Computed values

Within vdW-DF3-opt2, In3BN4 (P-43m) (at p = 3 GPa) is found to have a volume of 12.3 Å³/atom. Sc2IrCu (Fm-3m) was studied in DFT-LDA, where its volume equals 15.7 Å³/atom.